Simulation summary

gaseous MoCl2(CO)3 (name: tricarbonyldichloromolybdenum) was studied in binary-encounter-Bethe (BEB) theory on Hartree-Fock orbitals with an ωB97M-V threshold (remark: not checked against measurements; Hartree-Fock's electronic state may differ from DFT's; a ground state's spin is unsure), where its electron-impact ionization rate coefficient (Maxwellian electrons, kT = 2 eV) equals 4.1e-16 m³/s, its electron-impact ionization rate coefficient (Maxwellian electrons, kT = 3 eV) equals 3.2e-15 m³/s, its electron-impact ionization rate coefficient (Maxwellian electrons, kT = 5 eV) equals 2.1e-14 m³/s and its electron-impact ionization rate coefficient (Maxwellian electrons, kT = 10 eV) equals 1.1e-13 m³/s.
Within r²SCAN+rVV10, polar orthorhombic Hf₀.₅Zr₀.₅O₂ (space group 29) with cation-site Ca at 9.38% and compensating O vacancies on 4.69% of the O sublattice (stress-free, one quasi-random Zr15Hf14Ca3O61 cell, single domain, axis 1 the long one and 3 along the polarization as counted from fluorite) (remark: not checked against measurements; a more distorted form of the stress-free polar phase is lower) is found to have a piezoelectric constant e33 of -0.65 C/m², a piezoelectric constant e31 of 1.72 C/m², a piezoelectric constant e32 of -2.23 C/m², a piezoelectric constant e15 of 0.24 C/m² and a piezoelectric constant e24 of 0.65 C/m².
Within HSE06 hybrid DFT, near-interface trivalent silicon (two Si back bonds, one O back bond), HfO₂ on Si(001) (0.6 Å into the Si from interface 2, the lower (001) face of Si against HfO2) (remark: one site in one model; this method failed its lab check; includes rebonding) is found to have a vertical level above valence band of Si (charge +1 to 0) of 0.90 eV, a relaxation energy after the vertical transition (charge +1 to 0) of 0.58 eV, a vertical level above valence band of Si (charge 0 to +1) of -0.25 eV, a relaxation energy after the vertical transition (charge 0 to +1) of 0.57 eV and a mass-weighted displacement ΔQ between the charge states (+1/0) of 7.4 amu^½ Å.
Si(nPr)(OMe)3 adsorbed on amorphous SiO2 with 4.1 F per nm² (coverage 0.69 per nm², intact) was studied in r²SCAN+rVV10 (remark: one small patch, and a learned potential made the glass; the surface is metastable, as it has a lower form), where its net Bader charge on the adsorbate equals 0.03 e and its vacuum level shift on adsorption equals -0.32 eV.
O interstitial in amorphous In-Ga-O (In:Ga = 2:1) was studied in HSE06 (relaxed in HSE06) (remark: a learned potential made the glass; not checked against measurements, and a related check on crystals missed), where its standard deviation over sites of the effective correlation energy U equals 0.35 eV.
Substitutional phosphorus on the silicon site (P_Si) in hafnon (hafnium orthosilicate) (net spin 1 μB at charge 0 and 0 μB at charge -1) was studied in HSE06 hybrid DFT (remark: one charge is never the lowest (negative U); it has rearranged away from the named sites; one vibration describes it poorly; such values missed their lab check), where its Huang Rhys factor (charge 0, from the geometry of charge -1) equals 45, its effective phonon energy (charge 0, along the 0/-1 configuration coordinate) equals 66 meV, its Huang Rhys factor (charge -1, from the geometry of charge 0) equals 44, its effective phonon energy (charge -1, along the 0/-1 configuration coordinate) equals 50 meV and its emission width at 0 K (hole capture at charge -1) equals 0.55 eV.
An N atom (bonded to 1 Al at 1.90 Å and 3 Ga at 1.92 to 1.99 Å; 2.3 Å from the defect's centre; 6.2 Å into the Al0.25Ga0.75N from the interface at the Ga face (0001) of GaN) at interstitial H (charge -1; 4.8 Å into the Al0.25Ga0.75N from the interface at the Ga face (0001) of GaN) in a stack of commensurately strained Al₀.₂₅Ga₀.₇₅N on (0001) GaN was studied in PBEsol ΔSCF on HSE06 geometries (remark: atoms' shifts narrowly missed their lab check; one small model of the interface; the alloy is an ordered stand-in), where its core-level N 1s binding-energy shift (relative to the same atom without the defect) equals -0.53 eV, its initial-state part of the N 1s shift (relative to the same atom without the defect) equals -0.48 eV and its final-state (screening) part of the N 1s shift (relative to the same atom without the defect) equals -0.05 eV.
adsorbed Mo(CH₃C(CH₂)(CH₃)N) fragment on the Si-terminated (110) facet of Mo₅Si₃ was studied in rev-vdW-DF2, where its C-N bond length within the adsorbate equals 1.52 Å.